According to HSE, the complex formed by a silicon-for-hafnium substitution and a tin-for-hafnium substitution in monoclinic hafnium dioxide in #14 (charge +1, spin 1/2, about C1 symmetry, nucleus: Hf with 7 O at 2.02 to 2.31 Å, 2.14 Å from the atom with the most spin) (remark: the isotropic part lacks core polarization) has a principal ¹⁷⁷Hf hyperfine value (smallest in size) of -13.7 MHz, a principal ¹⁷⁷Hf hyperfine value (middle in size) of -13.9 MHz and a principal ¹⁷⁷Hf hyperfine value (largest in size) of -14.8 MHz.